Compound; Space group; Case; Method; Remark; Result
Mg2InSbN4; Pmn21; -; r2SCAN meta-GGA; -; hole mass (harmonic mean over directions) 0.520 m_e
CaSiN2; P4/nmm; -; DFT (PBEsol); doubtful; hole mass (harmonic mean over directions) 0.816 m_e
C8H14O4; P1; +1% biaxial strain in the (010) plane, other dimensions held; r2SCAN+D3(BJ); doubtful; hole mass (harmonic mean over directions) 3.946 m_e
BaHfS4; C2/c; -; r2SCAN meta-GGA; doubtful; hole mass (harmonic mean over directions) 1.215 m_e
potassium lithium chromium oxide KLiCrO4; I-4; biaxially strained by +2% in the (001) plane; MGGAC; doubtful; hole mass (harmonic mean over directions) 6.957 m_e
magnesium lanthanum oxide MgLa2O4; Cmce; constrained to the MgIn2O4 lattice; DFT (PBEsol); -; hole mass (harmonic mean over directions) 1.464 m_e
massicot (PbO); -; external pressure of 1 GPa; rev-vdW-DF2; -; hole mass (harmonic mean over directions) 1.946 m_e
barium zirconium titanium oxide Ba3ZrTi2O9; Pmm2; biaxially strained by +2% in the (010) plane; DFT-LDA; doubtful; hole mass (harmonic mean over directions) 1.305 m_e
cadmium zinc tin oxide CdZnSnO4; Pmma; -1% strain applied along the [001] axis; optB88-vdW; doubtful; hole mass (harmonic mean over directions) 3.247 m_e
Pb2GeO4; I4/mmm; external pressure of 16 GPa; r2SCAN meta-GGA; -; hole mass (harmonic mean over directions) 0.590 m_e
Li2SnGeS4; Cm; -1.5% biaxial strain in the (100) plane, other dimensions held; SCAN+rVV10; doubtful; hole mass (harmonic mean over directions) 0.636 m_e
RhC6N6H3; P-31m; biaxially strained by -2.4% in the (0001) plane; r2SCAN meta-GGA; doubtful; hole mass (harmonic mean over directions) 2.799 m_e
HfZrSi2C4; P3m1; -; DFT-LDA; -; hole mass (harmonic mean over directions) 0.742 m_e
magnesium gallium nitride Mg3GaN3; P63/mmc; -; r2SCAN meta-GGA; -; "hole mass (harmonic mean over directions) 0.857 m_e; shear modulus (Hill average) 30.85 GPa; Young's modulus (Hill average) 84.04 GPa; elastic constant C11 147.6 GPa; elastic constant C12 86.39 GPa"
aluminum hafnium oxide Al2Hf2O7; C2/m; -; r2SCAN meta-GGA; -; hole mass (harmonic mean over directions) 1.674 m_e
SnPbMg2Se2Te2; P3m1; biaxially strained by -1% in the (0001) plane; WC; -; "hole mass (harmonic mean over directions) 0.572 m_e; energy relative to the unstrained cell 1.314 meV/atom; mean in-plane stress, positive in tension -0.693 GPa"
Rb2SeCl6; Fm-3m; -; TASK; -; hole mass (harmonic mean over directions) 2.686 m_e
NaAs3O4I2; Amm2; at 8 GPa; DFT (PBEsol); -; hole mass (harmonic mean over directions) 0.579 m_e
calcium tin iodide Ca2SnI6; R-3m; -; DFT-LDA; doubtful; hole mass (harmonic mean over directions) 1.873 m_e
GeSSe; P63mc; -; LAK; -; hole mass (harmonic mean over directions) 0.589 m_e
Na2SeS; P63mc; +1.6% (10-10) biaxial strain, out-of-plane dimension fixed; vdW-DF2; -; hole mass (harmonic mean over directions) 0.803 m_e
Cu2TiSe2Te; Imm2; -3% biaxial strain in the (001) plane; SCAN+rVV10; -; hole mass (harmonic mean over directions) 0.544 m_e
beryllium cadmium telluride BeCd4Te5; I-4; -; DFT (PBEsol); -; "hole mass (harmonic mean over directions) 0.197 m_e; shear modulus (Hill average) 17.42 GPa; Young's modulus (Hill average) 46.23 GPa; elastic constant C11 63.21 GPa; elastic constant C12 32.37 GPa"
Lu2CCl2; R-3m; -; TASK; doubtful; hole mass (harmonic mean over directions) 1.123 m_e